DFT results

According to r²SCAN+rVV10, a-(Ta$_{2}$O$_{5}$)$_{0.471}$(HfO$_{2}$)$_{0.529}$ (remark: a learned potential made the glass) has a mass density (ρ) of 7.814 g/cm3, a Young's modulus E of 97.6 GPa, an average cation coordination number of 5.77, an average bond length d$_{avg}$ of 2.007 angstrom and a formation energy per atom (E$_{form}$) of -3.24 eV atom⁻¹.
According to r²SCAN+rVV10, a-Si$_{0.8}$B$_{0.11}$Al$_{0.09}$O$_{0.93}$N$_{0.65}$ (remark: a learned potential made the glass) has a mass density (ρ) of 2.607 g/cm3, a Young's modulus E of 130 GPa, an average cation coordination number of 3.86, an average bond length d$_{avg}$ of 1.669 angstrom and a formation energy per atom (E$_{form}$) of -2.05 eV atom⁻¹.
According to r²SCAN+rVV10, amorphous Al75Sc25 oxide (remark: a learned potential made the glass) has a mass density (ρ) of 3.349 g/cm3, a Young's modulus E of 149 GPa, an average cation coordination number of 4.93, an average bond length d$_{avg}$ of 1.903 angstrom and a formation energy per atom (E$_{form}$) of -3.37 eV atom⁻¹.
According to r²SCAN+rVV10, a-(HfO$_{2}$)$_{0.734}$(Al$_{2}$O$_{3}$)$_{0.266}$ (remark: a learned potential made the glass) has a mass density (ρ) of 7.508 g/cm3, a Young's modulus E of 156 GPa, an average cation coordination number of 5.83, an average bond length d$_{avg}$ of 2.012 angstrom and a formation energy per atom (E$_{form}$) of -3.53 eV atom⁻¹.